Within PBEsol on HSE06 geometries, F on O's site next to P on Si's site in ZrSiO4 (I41/amd) (charge -1, spin 1/2, about C1 symmetry) (remark: this charge is never the stable one) is found to have a sum of F atomic spin populations of 0.05 electrons, a sum of O atomic spin populations of 0.23 electrons, a sum of P atomic spin populations of 0.05 electrons, a sum of Si atomic spin populations of 0.02 electrons and a sum of Zr atomic spin populations of 0.65 electrons.